Calculated properties

Task: estimate the DFT (r2SCAN) result for the (10-12) surface of Ta4ZrN6 in P6_322.
Answer: specific surface energy 2.24 J m⁻²

Q: What does DFT (r2SCAN) give for NiCaC in P4_2/mmc?
A: The compression modulus is 100 GPa.

Task: estimate the DFT (r2SCAN) result for Be10O7N2 in R3m.
Answer: clamped-ion permittivity ε∞ computed with the r2SCAN functional 3.25

Task: estimate the DFT-PBEsol result for AlCrVB2 in Cmcm.
Answer: shear modulus 152 GPa and elastic modulus 371 GPa

Task: estimate the DFT (r2SCAN) result for CaCu2Al in P63/mmc (spin-orbit: if heavy).
Answer: r2SCAN square-wire resistivity ρ (w = 8 nm, T = 300 K, any SOC correction included) 10.6 μΩ-cm

Q: What does Boltzmann equation in r2SCAN give for B1 barium sulphide (temperature: 300)?
A: The isotropic average of the lattice thermal conductivity at 300 K at the r2SCAN level is 7.6 W/(m K), the r2SCAN BTE phonon thermal conductivity κph in the direction of poorest heat conduction at 300 K is 7.58 W/(m K), the r2SCAN Boltzmann-transport lattice thermal conductivity anisotropy (highest/lowest direction) at 300 K is 1.00, the average phonon linewidth-to-frequency ratio at 300 K from the Boltzmann transport equation with r2SCAN is 2.90 % and the relative coherence contribution to the lattice thermal conductivity at 300 K (BTE, r2SCAN) is 1.00 %.

Task: estimate the hybrid DFT (HSE06) result for Cu4Al4Si7P12Se4 in P-4.
Answer: net spin moment 0.00 μB per atom

Q: What does r2SCAN+rVV10 give for Ba2K2Te3 in R-3m?
A: The D_calc is 4.31 g/cm3 and the E_coh per atom is 3.62 eV atom⁻¹.

Task: estimate the r2SCAN+rVV10 result for Lu2O2Se (lutetium oxyselenide) in P-3m1.
Answer: formation enthalpy -3.40 eV atom⁻¹

Q: What does r2SCAN+U+rVV10 give for MnMgPb2S2Br4 in P2_1/c?
A: The calculated smallest valence-to-conduction band separation at the same k-point is 3.07 eV.

Task: estimate the DFT (r2SCAN) result for SnPd3O8 in P2/m (temperature: 300).
Answer: lattice contribution to the thermal conductivity at 300 K (directional average, single isotope per element, r2SCAN + BTE) 57.65 W/(m K), Γ_4ph/Γ_total of heat-carrying phonons at 300 K (r2SCAN, BTE) 5.1 % and Λ50 at 300 K (phonon BTE, r2SCAN) 94.8 nm

Q: What does DFT (r2SCAN) give for the (3 0 -1) surface of vaterite calcium carbonate (Cc model)?
A: The specific surface energy is 0.76 J m⁻².
As measured, CaCO3 (R-3c) has a surface energy of 0.23 J/m² (experimental).

Task: estimate the r2SCAN+rVV10 result for Ca4GeTe5 in R-3m.
Answer: compression modulus 44 GPa

Task: estimate the DFT (r2SCAN) result for Cu2MgO4 in Pbcm.
Answer: net spin moment 0.00 μB per atom

Task: estimate the perturbation theory (r2SCAN) result for Cu2WSe4 in I-42m (temperature: 600, bands: hse06, carriers: holes, doping: 19).
Answer: optical dielectric constant (AMSET input) 6.6

Q: What does QSGW with the vertex give for InNaSeS in R3m?
A: The bandgap Eg (QSGW + vertex) is 2.76 eV and the Eg^dir (QSGW + vertex) is 2.84 eV.

Q: What does HSEsol give for beta-magnesium hydride in Pa-3?
A: The formation enthalpy is -0.23 eV atom⁻¹.
In the lab, MgH2 (P42/mnm) shows a formation enthalpy of -76.15 kJ/mol (298 K).

Task: estimate the r2SCANh result for GaSiCN in R3m.
Answer: calculated smallest valence-to-conduction band separation at the same k-point 3.99 eV, D_calc 4.81 g/cm3 and energy above the lowest-energy combination of other phases 76 meV per atom

Q: What does DFT (r2SCAN) give for the (001) surface of HfTaAl6 in P4/mmm?
A: The specific surface energy is 2.10 J m⁻².

Q: What does r2SCAN+U give for ZnCu5O8 in I-4m2?
A: The net spin moment is 0.00 μB per atom.

Task: estimate the phonons at Γ and the response to a field (r2SCAN+rVV10) result for In4TeSe2 in Pnnm (temperature: 600, bands: hse06, carriers: electrons, doping: 19).
Answer: static dielectric constant used in AMSET 30.9 and effective polar optical phonon energy ħω_po 12 meV

Q: What does r2SCAN+rVV10 give for Al3SbTe3 in Amm2?
A: The net spin moment is 0.00 μB per atom.

Task: estimate the DFT (LDA) result for CuGaI4 in I-4.
Answer: compression modulus 16 GPa

Q: What does hybrid DFT (HSE06) give for CsYb2I5 in Cmcm?
A: The formation enthalpy is -1.75 eV atom⁻¹.